Simulation summary

Compound  Symmetry  System  Theory  Remark  Result
PdSi  Pnma  randomly placed Si atoms on Pd sites, 6.2 per 100 lattice sites, or 12% of the Pd sites  r2SCAN on PBEsol geometries  a cell changed shape, which a film might not allow  density of states at the Fermi level 0.31 states/(eV atom)
ionizing collision of an electron with a free FeO(OH)$_2$ molecule producing Fe(OH)$_2$ + O⁺ + 2e  -  -  r2SCAN-D4//ωB97X-D3(BJ)  not checked against measurements; the double hybrid and the other functionals disagree  thermochemical threshold energy at 0 K 17.57 eV
amorphous InGaZnO$_4$ generated with a cooling rate of 270 K/ps  -  In atom (neighbours O at 2.04, 2.05, 2.06 and 2.11 Å; nearest metal Zn at 3.11 Å; 4.25 Å from the defect) at an O vacancy (charge +1; the missing O was bonded to 2 In and 1 Ga; nearest metals Ga at 1.3 Å, In at 2.3 Å, In at 3.0 Å, Zn at 3.1 Å and Zn at 3.6 Å)  HSE06 on r2SCAN geometries  not checked against measurements; a learned potential made the glass; it may ionize in a larger cell; this method's Ga and In couplings were 30 to 70% too small in two measured radicals; the isotropic part lacks core polarization; this form is never the stable one in HSE06  isotropic ¹¹⁵In hyperfine coupling 158 MHz; principal ¹¹⁵In hyperfine value (smallest in size) 156 MHz; principal ¹¹⁵In hyperfine value (middle in size) 157 MHz; principal ¹¹⁵In hyperfine value (largest in size) 163 MHz
NiSi$_2$ (nickel silicide)  Fm-3m  isolated 0.45 nm thick (100) slab, thickness 3 atomic layers, two Si-terminated surfaces, T = 300 K, I ∥ [001]  PBEsol on rescaled r2SCAN geometries  not checked against measurements  ballistic conductance per width (Fermi level shifted by -0.2 eV) 8.55 G₀/nm; ballistic conductance per width (Fermi level shifted by -0.1 eV) 8.81 G₀/nm; ballistic conductance per width (Fermi level shifted by +0.1 eV) 8.48 G₀/nm; ballistic conductance per width (Fermi level shifted by +0.2 eV) 8.33 G₀/nm